Calculated properties

When Zr4SnC2Te (space group P-6m2) is calculated with r²SCAN, the mean Bader atomic volume of zirconium is 14.0 Å³, the mean Bader atomic volume of tin is 30.3 Å³, the mean Bader atomic volume of carbon is 15.6 Å³ and the mean Bader atomic volume of tellurium is 28.1 Å³.

When Al2Ir2PdZnZr3 (space group Amm2) is calculated with r²SCAN, the mean Bader atomic volume of zirconium is 13.6 Å³, the mean Bader atomic volume of iridium is 27.7 Å³, the mean Bader atomic volume of palladium is 26.1 Å³, the mean Bader atomic volume of zinc is 15.1 Å³ and the mean Bader atomic volume of aluminum is 9.1 Å³.

We ran r²SCAN on Al2Ni7Y3 (space group R-3m) and found that its mean Bader atomic volume of yttrium is 14.8 Å³, its mean Bader atomic volume of nickel is 16.9 Å³ and its mean Bader atomic volume of aluminum is 7.9 Å³.

We ran r²SCAN on As2Fe4Zr (space group P4_2/mnm) and found that its mean Bader atomic volume of zirconium is 14.5 Å³, its mean Bader atomic volume of iron is 11.8 Å³ and its mean Bader atomic volume of arsenic is 18.6 Å³.